DFT results

Task: estimate the HSE06 on r2SCAN geometries result for the metal atom (of those within 4 Å) whose 1s level changes most at an O vacancy (charge +2) in a-InGaZnO₄ (low density, 4.75 g/cc) (remark: such values missed their lab check; a learned potential made the glass; some sites include a lasting rearrangement of the glass).
Answer: ⁶⁷Zn nuclear quadrupole coupling constant C_Q (mean absolute value, 14 sites with Zn in that position) 46.4 MHz, smallest absolute ⁶⁷Zn quadrupole coupling constant C_Q among 14 sites occupied by Zn 15.3 MHz, ⁶⁷Zn C_Q magnitude (max of 14 Zn sites) 58.3 MHz, 1σ dispersion in the magnitude of C_Q (e²qQ/h) for ⁶⁷Zn over 14 zinc sites 13.3 MHz, ⁶⁷Zn quadrupole coupling constant magnitude C_Q averaged over the 10 sites where the ⁶⁷Zn bonds to 3 O 53.4 MHz and ⁶⁷Zn quadrupole coupling constant magnitude C_Q averaged over the 4 sites where the ⁶⁷Zn bonds to 4 O 28.8 MHz